Calculated properties

stannite CuZn₂GaSe₄; r²SCAN; mean phonon frequency (Cu): 119 cm-1; mean phonon frequency (Zn): 146 cm-1; mean phonon frequency (Ga): 176 cm-1; mean phonon frequency (Se): 163 cm-1
Ca₃CoIrO₆ in No. 15; r²SCAN+U; mean phonon frequency (Ca): 210 cm-1; mean phonon frequency (Co): 174 cm-1; mean phonon frequency (Ir): 194 cm-1; mean phonon frequency (O): 395 cm-1
ErCoC2 in Amm2; r²SCAN; mean phonon frequency (Er): 117 cm-1; mean phonon frequency (Co): 245 cm-1; mean phonon frequency (C): 630 cm-1
Hg₂CdSe₃ in No. 9; r²SCAN+rVV10; mean phonon frequency: 108 cm-1; Debye temperature of the mean phonon frequency: 208 K; widest phonon gap: 22 cm-1; zero point energy: 20.1 meV/atom; isochoric specific heat at 298 K: 0.193 J/(g K)
A-site-ordered perovskite CCTO; r²SCAN; mean phonon frequency (Ca): 188 cm-1; mean phonon frequency (Cu): 207 cm-1; mean phonon frequency (Ti): 280 cm-1; mean phonon frequency (O): 432 cm-1
Si₇C in No. 215; r²SCAN; mean phonon frequency: 374 cm-1; Debye temperature of the mean phonon frequency: 717 K; widest phonon gap: 59 cm-1; zero point energy: 69.5 meV/atom; isochoric specific heat at 298 K: 0.720 J/(g K)
calcium zinc phosphate (CaZn₂(PO₄)₂) in No. 2; r²SCAN; mean phonon frequency (Ca): 202 cm-1; mean phonon frequency (Zn): 182 cm-1; mean phonon frequency (P): 643 cm-1; mean phonon frequency (O): 511 cm-1
GaVO₃ in No. 63; r²SCAN+U; mean phonon frequency (Ga): 253 cm-1; mean phonon frequency (V): 291 cm-1; mean phonon frequency (O): 486 cm-1
Ba3MgSi2O8 in P-3; r²SCAN; mean phonon frequency (Ba): 107 cm-1; mean phonon frequency (Mg): 292 cm-1; mean phonon frequency (Si): 586 cm-1; mean phonon frequency (O): 435 cm-1
Ca2LaTaN4 in Pmn21; r²SCAN; mean phonon frequency (Ca): 228 cm-1; mean phonon frequency (La): 130 cm-1; mean phonon frequency (Ta): 180 cm-1; mean phonon frequency (N): 466 cm-1
Pb₃O(OH)₂I₂ in No. 12; r²SCAN; mean phonon frequency (Pb): 74 cm-1; mean phonon frequency (O): 331 cm-1; mean phonon frequency (H): 1556 cm-1; mean phonon frequency (I): 56 cm-1
rocksalt barium selenide in No. 225; r²SCAN+rVV10; mean phonon frequency (Ba): 87 cm-1; mean phonon frequency (Se): 109 cm-1
Ba₃ZrIr₂O₉ in No. 194; r²SCAN; mean phonon frequency: 307 cm-1; Debye temperature of the mean phonon frequency: 590 K; widest phonon gap: 89 cm-1; zero point energy: 57.2 meV/atom; isochoric specific heat at 298 K: 0.293 J/(g K)
potassium μ-oxo-bis(pentachlororuthenate(IV)) (K₄Ru₂OCl₁₀) in No. 139; r²SCAN+rVV10; mean phonon frequency (K): 101 cm-1; mean phonon frequency (Ru): 223 cm-1; mean phonon frequency (O): 609 cm-1; mean phonon frequency (Cl): 179 cm-1
BaSnS₂ in No. 14; r²SCAN+rVV10; mean phonon frequency (Ba): 84 cm-1; mean phonon frequency (Sn): 105 cm-1; mean phonon frequency (S): 204 cm-1
ordered Zr₀.₅Ti₀.₅S₂ in No. 10; r²SCAN+rVV10; mean phonon frequency (Zr): 152 cm-1; mean phonon frequency (Ti): 185 cm-1; mean phonon frequency (S): 251 cm-1
double perovskite La₂MgSnO₆; r²SCAN; mean phonon frequency (La): 131 cm-1; mean phonon frequency (Mg): 331 cm-1; mean phonon frequency (Sn): 222 cm-1; mean phonon frequency (O): 395 cm-1
Ag₃SbTe₄ in No. 31; r²SCAN+rVV10; mean phonon frequency (Ag): 79 cm-1; mean phonon frequency (Sb): 129 cm-1; mean phonon frequency (Te): 101 cm-1
Mn₂VGa in No. 225; r²SCAN; mean phonon frequency (Mn): 186 cm-1; mean phonon frequency (V): 205 cm-1; mean phonon frequency (Ga): 168 cm-1
ordered Mg₀.₂₅Zn₀.₇₅Te in No. 121; r²SCAN+rVV10; mean phonon frequency (Mg): 239 cm-1; mean phonon frequency (Zn): 137 cm-1; mean phonon frequency (Te): 111 cm-1
rocksalt gallium(III) nitride in No. 225; r²SCAN; mean phonon frequency (Ga): 206 cm-1; mean phonon frequency (N): 462 cm-1
Th₃As₄ in No. 220; r²SCAN+rVV10; mean phonon frequency (Th): 97 cm-1; mean phonon frequency (As): 157 cm-1
CrTiSbO₆ in No. 102; r²SCAN+U; mean phonon frequency (Cr): 315 cm-1; mean phonon frequency (Ti): 304 cm-1; mean phonon frequency (Sb): 237 cm-1; mean phonon frequency (O): 477 cm-1
BaBi₂Al₄O₁₂ in No. 87; r²SCAN; mean phonon frequency (Ba): 80 cm-1; mean phonon frequency (Bi): 165 cm-1; mean phonon frequency (Al): 408 cm-1; mean phonon frequency (O): 471 cm-1
BaSi₇N₁₀ in No. 7; r²SCAN; mean phonon frequency (Ba): 72 cm-1; mean phonon frequency (Si): 542 cm-1; mean phonon frequency (N): 657 cm-1
MgFe(SeO₄)₂ in No. 119; r²SCAN+U; mean phonon frequency (Mg): 212 cm-1; mean phonon frequency (Fe): 169 cm-1; mean phonon frequency (Se): 341 cm-1; mean phonon frequency (O): 446 cm-1
Ba₂SrGa₂As₄ in No. 12; r²SCAN+rVV10; mean phonon frequency: 126 cm-1; Debye temperature of the mean phonon frequency: 241 K; widest phonon gap: 27 cm-1; zero point energy: 23.3 meV/atom; isochoric specific heat at 298 K: 0.270 J/(g K)
scheelite-type KTcO4 in I41/a; r²SCAN; mean phonon frequency (K): 121 cm-1; mean phonon frequency (Tc): 290 cm-1; mean phonon frequency (O): 431 cm-1
MgZn₂WO₆ in No. 146; r²SCAN; mean phonon frequency (Mg): 315 cm-1; mean phonon frequency (Zn): 169 cm-1; mean phonon frequency (W): 185 cm-1; mean phonon frequency (O): 454 cm-1
Sr₂AuN in No. 166; r²SCAN; mean phonon frequency (Sr): 128 cm-1; mean phonon frequency (Au): 43 cm-1; mean phonon frequency (N): 311 cm-1
CuCrTeO₆ in No. 102; r²SCAN; mean phonon frequency (Cu): 235 cm-1; mean phonon frequency (Cr): 307 cm-1; mean phonon frequency (Te): 240 cm-1; mean phonon frequency (O): 449 cm-1
CaBe₂As₂ in No. 164; r²SCAN; mean phonon frequency (Ca): 189 cm-1; mean phonon frequency (Be): 396 cm-1; mean phonon frequency (As): 169 cm-1